Simulation summary

Compound	Method	Remark	Result
V₂B₃ on an O-terminated diamond(110) substrate	r2SCAN with HSE06 band edges	this method failed its lab check	n-type SBH 3.34 eV; p-type SBH 1.96 eV
AuPb₂ on an AlGaSb₂(001) substrate	r2SCAN with HSE06 band edges	this method failed its lab check	n-type SBH 0.62 eV; p-type SBH 0.22 eV
a-Mg₀.₈Hf₀.₂O₀.₈₇N₀.₂₂ in contact with Ge	r2SCAN with hybrid band edges	a learned potential made the glass; this method failed its lab check	electron tunneling barrier 1.945 eV; hole tunneling barrier 1.674 eV
ScAg on α-Ga2O3(0001)	r2SCAN with HSE06 band edges	this method failed its lab check	n-type SBH -0.23 eV; p-type SBH 4.86 eV
Ag(100)/Sb₂S₃(100) Schottky contact	r2SCAN+rVV10 with HSE06 band edges	this method failed a lab check: a barrier's change between two metals on one substrate	n-type SBH 0.31 eV; p-type SBH 1.47 eV
AuZn(100)/ScAlN₂(010) [wurtzite (10-10)] Schottky contact	r2SCAN+rVV10 with HSE06 band edges	this method failed a lab check: a barrier's change between two metals on one substrate	n-type SBH 1.75 eV; p-type SBH 2.46 eV
a-AlLaO₃ in contact with GaN	r2SCAN with hybrid band edges	a learned potential made the glass; this method failed a lab check: barrier for electrons	electron tunneling barrier 2.092 eV
Hf(0001)/SiGe(110) Schottky contact	r2SCAN+rVV10 with HSE06 band edges	this method failed a lab check: a barrier's change between two metals on one substrate	n-type SBH 0.61 eV; p-type SBH 0.40 eV
a-Nd₀.₇Al₀.₃O₁.₀₉N₀.₂₇ in contact with InGaSb₂	r2SCAN with hybrid band edges	a learned potential made the glass; this method failed its lab check; 4f levels left out	electron tunneling barrier 2.361 eV; hole tunneling barrier 1.483 eV
TiNi₂Ga on a β-Ga₂O₃(100) substrate	r2SCAN with HSE06 band edges	this method failed its lab check	n-type SBH 0.14 eV; p-type SBH 4.05 eV
MoSi₂(110)/TeO₂(110) Schottky contact	r2SCAN+rVV10 with HSE06 band edges	this method failed a lab check: a barrier's change between two metals on one substrate	n-type SBH 2.21 eV; p-type SBH 1.91 eV
TmIn₃(100)/MgTa₂O₆(100) Schottky contact	r2SCAN+rVV10 with HSE06 band edges	this method failed a lab check: a barrier's change between two metals on one substrate; 4f levels left out	n-type SBH 0.29 eV; p-type SBH 4.15 eV